Simulation summary

## the reaction SiF2I* → SiFI* + F* on Si-terminated IrSi(011) (axes b < a < c)
rev-vdW-DF2 results
F-Si distance in the transition state (breaking bond): 1.99 Å
magnitude of the transition state's imaginary frequency (rigid slab): 175 cm-1
net Bader charge on the adsorbate in the transition state: -0.01 e
zero-point correction to the forward barrier: -0.03 eV

## cleavage of fluorine from surface-bound SiClF, with SiCl and F both staying adsorbed, on tetragonal WSi2(112) terminated by silicon
rev-vdW-DF2 results
F-Si distance in the transition state (breaking bond): 1.86 Å
magnitude of the transition state's imaginary frequency (rigid slab): 172 cm-1
net Bader charge on the adsorbate in the transition state: -0.46 e
zero-point correction to the forward barrier: -0.03 eV

## cleavage of fluorine from surface-bound SiCl2F, with SiCl2 and F both staying adsorbed, on tetragonal MoSi2(112) terminated by silicon
rev-vdW-DF2 results
remark: the saddle has no imaginary mode on a rigid slab
F-Si distance in the transition state (breaking bond): 1.80 Å
net Bader charge on the adsorbate in the transition state: -0.54 e
zero-point correction to the forward barrier: -0.03 eV

## the reaction SiF4* → SiF3* + F* on Co/Si-terminated CoSi(100)
rev-vdW-DF2 results
remark: DFT didn't follow the whole path
F-Si distance in the transition state (breaking bond): 2.25 Å
magnitude of the transition state's imaginary frequency (rigid slab): 155 cm-1
net Bader charge on the adsorbate in the transition state: -0.68 e
zero-point correction to the forward barrier: -0.06 eV

## *SiH3F → *SiH3 + *F on Mo3Si(110) (Si-terminated)
rev-vdW-DF2 results
F-Si distance in the transition state (breaking bond): 2.10 Å
magnitude of the transition state's imaginary frequency (rigid slab): 168 cm-1
net Bader charge on the adsorbate in the transition state: -0.86 e
zero-point correction to the forward barrier: -0.04 eV

## *SiH2F → *SiH2 + *F on C54-TiSi2(111) (Si-terminated)
rev-vdW-DF2 results
F-Si distance in the transition state (breaking bond): 2.19 Å
magnitude of the transition state's imaginary frequency (rigid slab): 141 cm-1
net Bader charge on the adsorbate in the transition state: -0.74 e
zero-point correction to the forward barrier: -0.04 eV

## the reaction SiHF2* → SiHF* + F* on Mo(110)
rev-vdW-DF2 results
F-Si distance in the transition state (breaking bond): 2.35 Å
magnitude of the transition state's imaginary frequency (rigid slab): 141 cm-1
net Bader charge on the adsorbate in the transition state: -0.92 e
zero-point correction to the forward barrier: -0.04 eV